compound, method, m_e* [m0]
chalcopyrite InLiTe2, PBE, 0.20